Simulation summary

When orthorhombic CaO3Zr [Pnma, orthorhombic] is calculated with HSE06 hybrid DFT, the computed least direct gap is 5.68 eV, the density is 4.64 g/cm³ and the energy above competing phases is -20 meV/atom. Experimentally, it has a density of 4.621 g/cm³ (perovskite type, X-ray cell volume).
We ran HSE06 hybrid DFT on half-Heusler LiMgSb [F-43m] and found that its computed least direct gap is 2.26 eV and its computed band gap with spin-orbit coupling is 1.27 eV.
When Bi4GeTe7 [P-3m1, trigonal] is calculated with HSE06 hybrid DFT, the computed least direct gap is 0.95 eV. Experimentally, it has a band gap of 0.21 eV (electrical resistivity).
We ran r2SCAN meta-GGA on Sc2Cr2TiO8 [C2/m] and found that its computed least direct gap is 2.00 eV.
When BeN2Sr2 [C2/m, monoclinic] is calculated with HSE06 hybrid DFT, the computed least direct gap is 1.96 eV.
When CrGeO6Sb [P4_2nm, tetragonal] is calculated with r²SCAN+U, the computed least direct gap is 2.62 eV and the computed band gap with spin-orbit coupling is 2.46 eV.
We ran HSE06 hybrid DFT on Ag2CdGeTe4 [I-4] and found that its computed least direct gap is 0.78 eV and its computed band gap with spin-orbit coupling is 0.54 eV.
When SSe2Zr [P2_1/m, monoclinic] is calculated with HSE06 hybrid DFT, the computed least direct gap is 1.39 eV and the computed band gap with spin-orbit coupling is 1.24 eV.
We ran HSE06 hybrid DFT on BiSb [R3m] and found that its computed least direct gap is 0.45 eV.
When Ag2Cd4O14Sr9 [C2/m, monoclinic] is calculated with HSE06 hybrid DFT, the computed least direct gap is 2.92 eV, the density is 5.61 g/cm³ and the energy above competing phases is 33 meV/atom.
When Cu2BeGeTe4 [I-42m] is calculated with HSE06+D3, the computed least direct gap is 0.47 eV, the computed band gap with spin-orbit coupling is 0.00 eV, the density is 6.11 g/cm³ and the energy above competing phases is 28 meV/atom.
When PtIn6Ga2O8 [Fm-3m] is calculated with HSE06 hybrid DFT, the computed least direct gap is 1.63 eV.
When C2H6PONSCl2 [P-1, triclinic] is calculated with HSE06 hybrid DFT, the computed least direct gap is 5.35 eV.
We ran HSE06 hybrid DFT on ScSbTe3 [Pnma] and found that its computed least direct gap is 1.18 eV.
We ran HSE06 hybrid DFT on BaMn2O11Ru4 [P6_3mc, hexagonal] and found that its computed least direct gap is 0.46 eV.
We ran HSE06 hybrid DFT on delta-S3Y2 [P2_1/m, monoclinic] and found that its computed least direct gap is 2.35 eV. Measurements on S3Y2 (P21/m) find a band gap of 2.58 eV (monoclinic).